Simulation summary

The (001) facet of Tl<sub>2</sub>ZrS<sub>3</sub> in P2<sub>1</sub>/m was studied in r²SCAN+rVV10, where its E<sub>surf</sub> equals 0.26 J/m².

The (100) facet of Cu<sub>12</sub>Sb<sub>3</sub>AsS<sub>16</sub> in Amm2 was studied in DFT (r2SCAN), where its E<sub>surf</sub> equals 0.33 J/m².

The (112) facet of Ru<sub>2</sub>P in Pnma was studied in DFT (r2SCAN), where its E<sub>surf</sub> equals 1.99 J/m².

The (22-1) facet of RbBSe<sub>3</sub> in P2<sub>1</sub>/c was studied in DFT (r2SCAN), where its E<sub>surf</sub> equals 0.17 J/m².